[r²SCAN (Freysoldt)] threefold-coordinated oxygen vacancy in HfO2 at Δμ(O) = −3.7 eV (remark: Fermi level 2 eV below the conduction edge): ΔE_form = 2.17 eV